Computed values

We ran SG4 on orthorhombic KInH2 (Cmcm, No. 63) and found that its θ_D from the mean sound velocity is 211.8 K.